Calculated properties

Formula & Symmetry & Functional & Theoretical band-gap energy [eV] \\
\hline
monoclinic Al2 O7 Si2 & C2/m, #12 & DFT-LDA & 5.43 \\